At the r2SCAN+rVV10 level, a Cl atom (bonded to Hf, and to Si of the surface; one of 2 alike) of intact adsorbed HfCl4 on clean Si0.5Ge0.5(100)-p(2×2) with buckled dimers (coverage 0.82 per nm²) (remark: one random arrangement of the alloy) shows a r(Cl-Hf) of 2.53 angstrom, a d(Cl–Si_surf) of 2.31 angstrom and a height z (z = 0 at the top heavy atom of the adsorbate-free surface) of 1.4 angstrom.